Simulation summary

| crystal | symmetry | system | method | remark | result | measured |
|---|---|---|---|---|---|---|
| Sr2RuNbO6 | Fm-3m | - | r²SCAN | - | lattice constant a 7.967 Å; mass density 6.112 g cm⁻³; average nearest-neighbor distance 2.147 Å; mean nearest-neighbour (NN) distance of strontium for a coordination number of 12 2.817 Å | - |
| PbSnSe2 | - | atomically thin sheet, bilayer, 180° twist, Pb on top of Se | r2SCAN+rVV10 | - | lattice constant a 4.045 Å; average nearest-neighbor distance 2.785 Å; thickness between the outermost atoms 14.62 Å; distance between the centres of the two layers 9.101 Å | - |
| CaBeSbH | P3m1 | - | HSE06 | - | lattice constant a 4.110 Å; c-axis length 4.723 Å; mass density 4.130 g cm⁻³; average nearest-neighbor distance 1.944 Å; average distance between each Be atom and its closest neighbour 1.456 Å | - |
| ZrTi2NiSi4 | Pm | - | r²SCAN | - | lattice constant a 4.905 Å; lattice constant b 3.684 Å; c-axis length 6.963 Å; mass density 4.782 g cm⁻³; average nearest-neighbor distance 2.415 Å; β (conventional cell) 98.91 ° | - |
| CsGeClBr2 | P4mm | - | PBEsol | - | lattice constant a 5.474 Å; c-axis length 5.328 Å; mass density 4.168 g cm⁻³; average nearest-neighbor distance 2.808 Å; mean nearest-neighbour (NN) distance of germanium for a coordination number of 3 2.618 Å | - |
| ZrTiIr | Imma | - | r²SCAN | - | lattice constant a 5.379 Å; lattice constant b 5.514 Å; c-axis length 7.092 Å; mass density 10.46 g cm⁻³; average nearest-neighbor distance 2.728 Å; mean nearest-neighbour (NN) distance of zirconium for a coordination number of 16 3.145 Å | - |
| VPt4 | I4/m | - | r²SCAN | - | lattice constant a 6.192 Å; c-axis length 3.862 Å; mass density 18.65 g cm⁻³; average nearest-neighbor distance 2.718 Å; mean nearest-neighbour (NN) distance of platinum for a coordination number of 12 2.760 Å | - |
| Mg4Ta2Pd3Pt3 | Pmma | 2 + 2 superlattice | r²SCAN | doubtful: the k-mesh, or the interpolation on it, may be too coarse | lattice constant a 4.150 Å; lattice constant b 10.96 Å; c-axis length 8.293 Å | - |
| HfVSe4 | P-3m1 | - | rVV10 | - | lattice constant a 3.653 Å; c-axis length 12.13 Å; mass density 6.461 g cm⁻³; average nearest-neighbor distance 2.623 Å; mean nearest-neighbour (NN) distance of selenium for a coordination number of 3 2.623 Å | - |
| Y2PdAg | Fm-3m | - | r²SCAN | - | lattice constant a 7.123 Å; mass density 7.208 g cm⁻³; average nearest-neighbor distance 3.084 Å; mean nearest-neighbour (NN) distance of palladium for a coordination number of 8 3.084 Å | - |
| BaMgBiH | P4/nmm | - | HSE06 | - | lattice constant a 4.710 Å; c-axis length 9.555 Å; mass density 5.823 g cm⁻³; average nearest-neighbor distance 2.823 Å; mean nearest-neighbour (NN) distance of bismuth for a coordination number of 4 2.959 Å | - |
| LuNiAl2 | Cmcm | - | r²SCAN | - | lattice constant a 4.009 Å; lattice constant b 9.873 Å; c-axis length 6.778 Å; mass density 7.121 g cm⁻³; average nearest-neighbor distance 2.511 Å; mean nearest-neighbour (NN) distance of nickel for a coordination number of 9 2.609 Å | - |
| CsRhS2 | R-3m | - | r²SCAN | - | lattice constant a 3.747 Å; c-axis length 22.16 Å; mass density 5.546 g cm⁻³; average nearest-neighbor distance 2.666 Å; mean nearest-neighbour (NN) distance of rhodium for a coordination number of 6 2.432 Å | - |
| MgZr2In | P4/mmm | - | r²SCAN | - | lattice constant a 4.428 Å; c-axis length 4.451 Å; mass density 6.117 g cm⁻³; average nearest-neighbor distance 3.131 Å; mean nearest-neighbour (NN) distance of zirconium for a coordination number of 12 3.137 Å | - |
| Ba2CuO3 | Immm | - | r²SCAN | - | lattice constant a 3.801 Å; lattice constant b 4.117 Å; c-axis length 13.05 Å; mass density 6.281 g cm⁻³; average nearest-neighbor distance 2.195 Å; mean nearest-neighbour (NN) distance of barium for a coordination number of 7 2.756 Å | - |
| cubic LaAlO3 | Pm-3m | - | PBEsol | - | lattice constant a 3.771 Å; mass density 6.622 g cm⁻³; average nearest-neighbor distance 2.042 Å; mean nearest-neighbour (NN) distance of aluminum for a coordination number of 6 1.886 Å | a = 3.79 Å (perovskite, cubic perovskite cell); LaAlO3 (rhombohedral perovskite, R-3c): density = 6.51 g/cm³ |